Computed values

| crystal | space group | system | functional | result |
|---|---|---|---|---|
| Nb1 Ta2 W3 (010) | Cmmm, #65 | 20.4 Å film | hybrid DFT (HSE06) | computed energy gap 0.00 eV |
| Co1 Ni1 P4 W2 (10-10) | P-3m1, #164 | 8.6 Å film | hybrid DFT (HSE06) | mean density of states in a window of roughly ±0.2 eV centred on E_F 0.331 states/eV per atom |